Simulation summary

cadmium selenide (0001)/Re₂P interface / r²SCAN / interfacial energy σ: 1.54 J/m2
C2/m Hf₂Te(001)/P-3m1 GST(0001) stack / r2SCAN+rVV10 / minimum atom–atom distance between film and substrate: 2.89 Å / interface dipole potential: -0.79 eV